atomic H adsorbed on Si(100)-(2×1), with one NH2 and one H on each dimer, and every NH2 on the same side of the row, adsorbate loading of 0.85 per nm² by RPBE-D3//r2SCAN+rVV10 (remark: not checked against measurements; a self-trapped state could be lower; the gap nearly closes, so it's sensitive to the cell and method) -> adsorption energy, defined as E(adsorbate/surface) − E(surface) − E(free adsorbate) -1.47 eV, energy of adsorption from half an isolated H2 molecule 0.82 eV
organosilicate glass (SiCOH) with CH2 as a quarter of its bridges by r2SCAN+rVV10 (remark: the glass is a bond-switching model) -> mass density 1.85 g/cm³
surface reaction between MoF6* and AlH3* giving MoF5* and AlH3F* on molybdenum (110) by harmonic transition-state theory on r2SCAN+rVV10//rev-vdW-DF2 (remark: the same calculation in rev-vdW-DF2 missed its lab check on barriers; an adsorbed state has a lower form, perhaps behind a barrier; only an estimate, as no saddle converged; a reactant or product has no intact minimum; further bonds break past the saddle) -> base-10 logarithm of the per-site forward rate constant in s⁻¹ at 200 °C and unit coverages -1.9, base-10 logarithm of the per-site forward rate constant in s⁻¹ at 300 °C and unit coverages 0.6, base-10 logarithm of the per-site forward rate constant in s⁻¹ at 400 °C and unit coverages 2.4
Ta(NMe2)5 adsorbed on AlN(0001), with NH2 on three in four of the top Al atoms and NH3 on the rest, not dissociated, surface concentration 1.00E14 cm-2 by r2SCAN+rVV10 (remark: not checked against measurements; the slab has an unscreened polarization field) -> adsorption energy, defined as E(adsorbate/surface) − E(surface) − E(free adsorbate) -0.83 eV
reaction of gaseous WCl5 with 9/2 SiH3N(CH3)2(g) to give solid WSi2, 9/2 HN(CH3)2(g), 5/2 SiCl2(g) and 9/2 H2(g) by ωB97M-V with measured sublimation enthalpies and rev-vdW-DF2's formation energy of the solid (remark: this method missed its lab check) -> ΔH_r at 298 K -0.35 eV
hydroxylated monoclinic HfO2(-111) slab carrying 2.3 bridging and 2.3 terminal OH groups per square nanometer, band of the O-H stretch of hydrogen-bonded OH bonded to two Hf (2 modes per cell) at the reacting site before the step O-H* + Hf(OMe)4 → O-Hf(OMe)3* + MeOH, supercell cross-section 1.3 nm² by rev-vdW-DF2 (remark: such values missed their lab check in r2SCAN+rVV10) -> ω_harm (intensity-weighted mean) 2947 cm^-1
tetragonal (P42/nmc) HfO2 with Al on 6.25% of the cation sites and compensating vacancies on 1.56% of the O sites, clamped to the polar phase's (111) plane at 0% biaxial strain, in its own lowest orientation, one quasi-random Hf30Al2O63 cell by r2SCAN+rVV10 (remark: the tetragonal cell is distorted, and is tetragonal only on average) -> cell volume normalized per cation site 33.08 Å^3, mean of the two in-plane normal stresses (positive in tension) 1.2 GPa
fluorinated (-111) facet of m-ZrO2 carrying 18.0 F per square nanometre, reaction Zr* + 4 F* + Hacac(g) → Zr vacancy + ZrF3(acac)(g) + HF(g) at a top Zr atom (originally bonded to already come out onto the surface, 6.4 Å from its site, and has 6 F), rebuilt surface, 1.33 nm² simulation cell by ωB97M-V//r2SCAN+rVV10 (remark: r2SCAN+rVV10 missed its lab check on which materials etch; the surface has many rebuilt forms, and lower ones may exist; the surface is metastable, as it has a lower form) -> overall reaction energy per atom removed 2.23 eV
the aqueous conversion of [Zr(HPO4)(OH)2(H2O)3] (pentagonal bipyramidal, singlet, ligand bound by 2 phosphoryl O, protonated at phosphoryl O) to [Zr(H2PO4)(OH)3(H2O)2] (octahedral, singlet, ligand bound by 1 phosphoryl O, protonated at phosphoryl O ×2), balanced by liquid water; ligand, in any protonation state: phosphate by ωB97M-V/SMD//B3LYP-D4 with no outer waters (remark: not checked against measurements) -> standard-state Gibbs free energy change (25 °C) 0.2 kJ/mol
RuAl in Pm-3m, S trapped at a vacancy of Ru, S next to 7 Ru and 4 Al, one Al atom moved from its own site to a site of Ru by PBEsol on rescaled r2SCAN geometries (remark: not checked against measurements) -> ZPE-uncorrected E_bind(S_i–vacancy) with attraction taken as positive 3.40 eV, trapping energy of interstitial sulfur at the vacancy (positive if trapping is favourable, including r2SCAN zero-point energy) 3.44 eV
CH3NC(CH2)NCH(ads) on Ru(10-11) by rev-vdW-DF2 -> adsorbate net charge from Bader charge analysis -0.96 e, work function change upon adsorption at one adsorbate per 0.93 nm² -0.73 eV, highest harmonic vibrational frequency of the adsorbate 3075 cm^-1
Al-terminated L12 Al3Sc(210) with a flat, clean surface, primitive surface cell by PBEsol + Boltzmann transport (remark: the same calculation in r2SCAN missed its lab check on pure metals) -> non-specularity 1 − p of electron scattering (0 if specular) 0.655, Δρ·d per surface, thick-film limit, averaged over current directions 16.72 μΩ cm nm, resistivity increase due to surface scattering times film thickness, per surface, for thick films carrying current along [001] 12.12 μΩ cm nm, resistivity increase due to surface scattering times film thickness, per surface, for thick films carrying current along [1-20] 21.35 μΩ cm nm, drift-momentum loss fraction 1 − p on electron scattering, as calculated before relaxation (specular = 0) 0.653, Δρ·d per surface, thick-film limit, p = 0 25.53 μΩ cm nm
isolated neutral Nb–Sb atom pair, lowest state found, referenced to the free atoms by scalar-relativistic Hartree-Fock (remark: not checked against measurements) -> interatomic potential energy U(r) at r = 0.8 Å 611.6 eV, interatomic potential energy U(r) at r = 0.9 Å 382.4 eV, interatomic potential energy U(r) at r = 1 Å 250.5 eV, interatomic potential energy U(r) at r = 1.1 Å 169.4 eV, interatomic potential energy U(r) at r = 1.2 Å 116.3 eV, interatomic potential energy U(r) at r = 1.3 Å 80.03 eV
scission of Al(CH3)BrCl* into Al(CH3)Br* and Cl* on γ-TiAl(110) terminated by Al by r2SCAN+rVV10//rev-vdW-DF2 (remark: this method puts whole depositions too far uphill; the slab's lower magnetic state isn't used) -> reaction energy with each species adsorbed separately 0.21 eV
an isolated pair of neutral Ga and Ir atoms, lowest electronic state found, relative to the separate atoms by scalar-relativistic Hartree-Fock (remark: not checked against measurements) -> interatomic potential energy U(r) at r = 0.35 Å 8264.7 eV, interatomic potential energy U(r) at r = 0.4 Å 5624.0 eV, interatomic potential energy U(r) at r = 0.45 Å 3960.9 eV, interatomic potential energy U(r) at r = 0.5 Å 2847.8 eV, interatomic potential energy U(r) at r = 0.6 Å 1491.3 eV, interatomic potential energy U(r) at r = 0.7 Å 816.6 eV
rutile TiO2:Sc (3 Sc_Ti + 1 Sc_i per 16 f.u.), stress-free P1 phase, most stable arrangement tested, ideal rutile frame with a ≤ b, single-domain state at fixed strain and 0 K by DFT (PBEsol) (remark: the same calculation in r2SCAN+rVV10 missed its lab check; the rutile cell can't hold a distortion that may lower it; undoped rutile TiO2 comes out much too soft) -> effective k value along c over ±1 MV/cm 60.8, field-induced polarization at 1 MV/cm along c (stiffer field polarity) 5.26 μC cm⁻², stored energy density U for a 1 MV/cm field in the less polarizable sense of the c axis 2.62 J/cm³, induced polarization at 1 MV/cm in the softer direction along the c axis 5.33 μC cm⁻², stored energy density at 1 MV/cm along c (softer field polarity) 2.67 J/cm³
cuprite Cu2O, Sn_Cu defect by r2SCAN with HSE06 band edges -> zero-phonon energy for hole capture at a centre of charge 0 1.49 eV, Franck-Condon shift d_FC for capture of a hole by a center of charge 0 0.09 eV, full width at half maximum of the emission band at 300 K for hole capture at charge 0 0.16 eV
amorphous InGaZnO4 generated with a cooling rate of 3 K/ps, In atom (neighbours O at 2.05, 2.10, 2.14, 2.25 and 2.29 Å; H at 1.97 Å; nearest metal Ga at 2.96 Å; 1.97 Å from the defect) at an O vacancy holding two H (charge 0; as two H on metals; the missing O was bonded to 3 In and 1 Zn; nearest metals Zn at 1.9 Å, In at 2.2 Å, In at 2.2 Å, In at 2.3 Å and Ga at 3.1 Å) by DFT (r2SCAN) (remark: not checked against measurements; a learned potential made the glass; with the core hole its sign may differ) -> initial-state In 1s binding energy relative to the average for indium in the defect-free film -0.18 eV, In 1s BE shift (initial state only, same atom, defective minus pristine) 0.32 eV
C in Fd-3m, primary C recoil, coordination 4 C, 184-atom box, 0 K, recoil angle ≈3° to [111] and 3° to a PKA-to-neighbor bond vector, impact parameter b = 0.1 Å for C 1.5 Å ahead by r2SCAN molecular dynamics (remark: not checked against measurements; from the kinematics of one head-on collision with a free atom) -> threshold H ion energy for any lasting displacement damage 120 eV, threshold He ion energy for any lasting displacement damage 45.6 eV, threshold B ion energy for any lasting displacement damage 34.3 eV, threshold F ion energy for any lasting displacement damage 36.0 eV, threshold Ar ion energy for any lasting displacement damage 48.1 eV, threshold As ion energy for any lasting displacement damage 71.8 eV
polar orthorhombic (Pca21) HfO2 with Pb on 6.25% of the cation sites and compensating vacancies on 3.12% of the O sites, stress-free, one quasi-random Hf30Pb2O62 cell, lowest unconstrained path found for polarization reversal in 32 formula units by r2SCAN+rVV10 -> volume per cation site at the transition state 33.12 Å^3, calculated band-gap energy (at the transition state) 3.41 eV
a-SiO2 in the dried state (surface concentration of free OH: 1.4/nm²) with Si sites that are strained and exposed, inhibitor layer of (dimethylamino)trimethylsilane (bound by SiMe3(NMe2) → SiC3H9* + C2H6N*, opening a bond of the surface), simulation cell cross-section 1.45 nm² by r2SCAN+rVV10 (remark: this method missed its lab check on layers' densities and losses; one more molecule would fit; one patch of a glass that a learned potential made; the slab has a lower form) -> saturation coverage θ_sat (filled until no sites remain or further molecules gain over 1.0 eV less than the first) 0.7 molecules per nm²
gas-phase reaction Mo(cyclo[CH2CHCHCHCHCHCH])(CO)2 + cyclo[NHSiH2NHSiH2] → MoH(cyclo[CH2CHCHCHCHCHCH])(cyclo[NSiH2NHSiH2])(CO)2, second reactant: a molecular model of a silazane ring of two Si; surface modeled: silicon nitride by ωB97X-D3(BJ) (remark: a structure keeps a stray imaginary mode) -> r(H-N) for the reacting bond of reactant 2 1.00 Å, Mayer bond order in reactant 2 of the H–N bond involved in the reaction 0.96
gaseous VO(OH)3⁻, doublet, anion of: trihydroxooxovanadium by ωB97X-D3(BJ) -> zero-point vibrational energy (ZPVE) 1.159 eV, minimum harmonic frequency ω_min 113 cm^-1, ω_max (harmonic) 3895 cm^-1
non-polar orthorhombic Pbcn polymorph of HfO2 with 6.25 cat.% Si and uncompensated vacancies on 1.56% of O sites, unstressed, disorder represented by a single Hf30Si2O63 quasirandom cell by DFT (r2SCAN) (remark: not checked against measurements) -> shortest cell edge in the pseudocubic setting 4.900 Å, length of the middle pseudocubic axis 5.135 Å, long-axis lattice parameter of the pseudocubic cell 5.616 Å